Si-doped wurtzite AlN with Si on 18.8% of cation sites and charge-compensating vacancies on 6.25% of cation sites, zero pressure, one Al36Si9N48 SQS by r2SCAN+rVV10 → effective coordination number of Al 3.9, average bond distance of Al to its bonded neighbors 1.882 Å, effective coordination number of Si 3.8, average bond distance of Si to its bonded neighbors 1.752 Å, effective coordination number of N 3.6, average bond distance of N to its bonded neighbors 1.848 Å
Si0.5Ge0.5(100)-(2×1), with one H on each dimer atom, then modified (H replaced by F: 6.5 per nm²), recoil ejection of SiF3 from the surface, kick along the outward normal to the group SiF3 as a whole, which has 1 Si-Ge bond to the surface and whose Si lies 0.98 Å below the highest atom, 1.22 nm² cell at 0 K by RPBE on r2SCAN geometries (remark: not checked against measurements) → frozen-geometry removal energy E_rem of neutral SiF3 2.37 eV
bilayer α-In2Se3 (tetrahedral sides facing each other) sliding from AcBbA BcCaB to AcBbA CaAbC stacking, under +1% biaxial strain, stacking listed bottom to top, anions in uppercase by optB86b-vdW (remark: the same calculation in r2SCAN+rVV10 missed its lab check; a layer's own planes slip at some shifts, so it may keep its form only by symmetry; sensitive to the choice of valence shells) → shear domain wall width (Frenkel-Kontorova model) 3.31 nm
hydroxylated wurtzite ZnO(0001) with 5.6 bridging OH per nm², after adsorbing 7.4 HCl per nm², reaction HCl(g) → HCl(surface, split or whole), A = 1.08 nm² per surface cell by rev-vdW-DF2//r2SCAN+rVV10 (remark: not checked against measurements; a rebuilt layer, which a real surface needn't reach; the polar slab has an unscreened field) → average reaction energy from zero to this coverage -1.46 eV, mean ΔE_rxn from 5.6 nm⁻² up to this coverage -0.29 eV
gas-phase dissociation SnMe3(CH2tBu) → SnMe2(CH2tBu) + CH3 by r2SCAN-D4//ωB97X-D3(BJ) (remark: not checked against measurements) → D_0 2.66 eV
gaseous SiMe3(nPr), name: trimethyl(propyl)silane by binary-encounter-Bethe (BEB) theory on Hartree-Fock orbitals with an ωB97M-V threshold (remark: not checked against measurements) → Maxwellian-averaged ionization rate coefficient at an electron temperature of 2 eV 3.2e-16 m³/s, Maxwellian-averaged ionization rate coefficient at an electron temperature of 3 eV 3.1e-15 m³/s, Maxwellian-averaged ionization rate coefficient at an electron temperature of 5 eV 2.3e-14 m³/s, Maxwellian-averaged ionization rate coefficient at an electron temperature of 10 eV 1.3e-13 m³/s
the gas-phase dissociative ionization e⁻ + AlMe2(OAc) → AlMe(OAc) + CH3⁺ + 2 e⁻ by CCSD(T)//ωB97X-D3(BJ) (remark: not checked against measurements) → 0 K thermochemical limit for the reaction 13.51 eV
solid Sn(PMe3)2Cl4, molecular crystal, space group P21/c, Z = 2 in the primitive cell by rev-vdW-DF2 → mean Sn-Cl bond length 2.512 Å, mean Sn-P bond length 2.593 Å, closest intermolecular Cl···H contact 2.70 Å, closest intermolecular C···H contact 2.78 Å, shortest intermolecular d(H···H) 2.39 Å
aqueous oxidation of the Si-Si bond of SiH2(OH)-SiH2BH3⁻ (a cluster model of boron-doped silicon) by H2O2, 1 M etchant, +3 explicit H2O, multi-step oxidation by LC-ωPBE-D3(BJ)/SMD//B3LYP-D4 (remark: this method missed its lab check) → Gibbs energy of activation at 25 °C taken as the largest increase from the reactants or any preceding minimum 146.0 kJ/mol, log10(k_Eyring/s⁻¹) per bond at 25 °C with 1 mol/L etchant -12.8
the gas-phase ligand exchange AlF3 + Al(CH3)2Cl → AlClF2 + Al(CH3)2F by collision-limit rate theory on CCSD(T)//ωB97X-D3(BJ) (remark: not checked against measurements; no saddle was found, and the real rate may be far lower; the pair may be trapped as a complex) → log10 of the upper-bound bimolecular rate constant in cm³/(molecule·s) at 100 °C (high-pressure limit) -9.6, log10 of the upper-bound bimolecular rate constant in cm³/(molecule·s) at 200 °C (high-pressure limit) -9.5, log10 of the upper-bound bimolecular rate constant in cm³/(molecule·s) at 300 °C (high-pressure limit) -9.5, log10 of the upper-bound bimolecular rate constant in cm³/(molecule·s) at 400 °C (high-pressure limit) -9.5
non-crystalline Ga2O3, Ga atom (with a share of the trapped electrons; neighbours O at 1.86, 1.90 and 1.98 Å; nearest metal Ga at 2.36 Å; 3.91 Å from the defect) at an O vacancy holding one H (charge -1; as H on metal; the missing O was bonded to 3 Ga; nearest metals Ga at 1.6 Å, Ga at 1.9 Å, Ga at 2.4 Å, Ga at 3.2 Å and Ga at 3.5 Å) by HSE06 on r2SCAN geometries (remark: such values missed their lab check; a learned potential made the glass; metals trap two of the electrons, and in HSE06 such forms are almost never as stable as charge +1) → ⁷¹Ga C_Q 29.0 MHz, quadrupolar asymmetry 0.72
bare TiN(100) surface, C atom (bonded to 3 H and N; one of 6 alike) of intact adsorbed SiH(NMe2)3, areal coverage of 0.86 per square nanometer by r2SCAN on r2SCAN+rVV10 geometries → ground-state QTAIM charge of C 0.33 e, highest minus lowest initial-state C 1s core-level shift (CLS) among like atoms 0.38 eV